[RPA@r2SCAN] tetragonal SrCaAuSb in I4̄m2: energy of mixing from Sr2AuSb and Ca2AuSb in the Fm-3m structure = 9.619 meV/atom